Calculated properties

When the point defect Ti_Ni in NiSi in Pnma, No. 62 is calculated with DFT-r2SCAN, the relaxation volume V_rel calculated with a supercell of 192 lattice sites is 8.9 Å^3, the distance from the point-defect atom to the closest silicon atom is 2.41 Å, the displacement of the Ti defect atom from its site center is 0.21 Å and the Bader net charge of the titanium atom forming the defect is 1.25 e.

We ran DFT-PBEsol on interstitial H in Si2N2O in Cmc21 (in the lowest form on its migration path) (remark: a rival form or path lies close; not checked against measurements) and found that its relaxation volume in charge state -1 with the Fermi level at the valence band maximum is 5.9 Å^3 and its relaxation volume at charge -1, Fermi level at the bottom of the conduction band is -4.5 Å^3.

We ran DFT-r2SCAN on the point defect V_Re in AlRe₂ in I4/mmm, No. 139 and found that its relaxation volume V_rel calculated with a supercell of 216 lattice sites is -3.2 Å^3 and its vacancy-to-nearest-Re distance is 2.55 Å.

We ran DFT-PBEsol on the point defect Mn_Al in θ-Al₂Cu (remark: not checked against measurements) and found that its relaxation volume is -4.0 Å^3, its on-site magnetic moment of the solute is 3.2 μ_B, its total magnetization change on defect formation is 3.4 μ_B, its strain derivative of the formation energy under tensile biaxial strain in the (001) plane is 8 meV/% and its dE_f/dε (uniaxial stress ∥ [100], tensile ε > 0) is 3 meV/%.

We ran DFT-r2SCAN on the point defect Cᵢ in Si (in the lowest-lying minimum on its diffusion path) (remark: this method missed its lab check) and found that its Ω_rel at q = 0 is 7.9 Å^3.

When Oᵢ–B_C in 4H-SiC (most stable configuration of each charge state) is calculated with DD-r2SCAN (remark: not checked against measurements), the relaxation volume in charge state -1 with the Fermi level at the valence band maximum is 14.4 Å^3, the relaxation volume at charge -1, Fermi level at the bottom of the conduction band is 13.9 Å^3, the slope of defect formation energy vs. (001) biaxial tensile strain, charge state -1, Fermi level at VBM is -444 meV/%, the strain derivative of the defect formation energy for uniaxial stress along [100] (tensile strain positive), charge state -1, E_F at the VBM, minimum over defect orientations is -236 meV/% and the max. dE_f/dε over orientations (uniaxial stress ∥ [100], tensile ε > 0, q = -1, E_F = E_VBM) is -59 meV/%.

We ran DFT-r2SCAN on V_O–F_O in α-Al₂O₃ in R3̄c, No. 167 (most stable configuration of each charge state) (remark: not checked against measurements) and found that its Ω_rel at q = 0 is 4.0 Å^3.

When the point defect V_Sc in ScAl₃ in Pm3̄m, No. 221 is calculated with DFT-r2SCAN, the relaxation volume V_rel calculated with a supercell of 216 lattice sites is -6.4 Å^3 and the vacancy-to-nearest-Al distance is 2.82 Å.

We ran r2SCAN (VASP) on Sb on As's site at the coherent twin boundary on (111) in GaAs in F-43m (a rotation twin, charge 0) and found that its relaxation volume Ω_rel in the bulk-like region distant from the fault is 11.4 Å^3.

When V_Ir–Cu_Ir in Ir (in the lowest-lying minimum on its diffusion path) is calculated with RPBE (remark: a rival form or path lies close; the same calculation in PBEsol missed its lab check), the relaxation volume is -6.6 Å^3.

When Hᵢ–P_In in InP (most stable configuration of each charge state) is calculated with DFT-r2SCAN, the relaxation volume in charge state +1 with the Fermi level at the valence band maximum is -2.1 Å^3, the relaxation volume at charge +1, Fermi level at the bottom of the conduction band is 11.6 Å^3, the slope of defect formation energy vs. (001) biaxial tensile strain, charge state +1, Fermi level at VBM is 8 meV/%, the strain derivative of the defect formation energy for uniaxial stress along [110] (tensile strain positive), charge state +1, E_F at the VBM, minimum over defect orientations is -31 meV/% and the max. dE_f/dε over orientations (uniaxial stress ∥ [110], tensile ε > 0, q = +1, E_F = E_VBM) is 39 meV/%.

We ran DFT-r2SCAN on the point defect Ag_Zr in monoclinic ZrO₂ in P2₁/c, No. 14 (most stable configuration of each charge state) (remark: not checked against measurements) and found that its relaxation volume in charge state -1 with the Fermi level at the valence band maximum is 2.1 Å^3, its relaxation volume at charge -1, Fermi level at the bottom of the conduction band is 2.0 Å^3, its slope of defect formation energy vs. (001) biaxial tensile strain, charge state -1, Fermi level at VBM is -129 meV/% and its rate of change of formation energy with axial tensile strain, stress applied along [100] only, charge -1, electron chemical potential at the valence band maximum is -13 meV/%.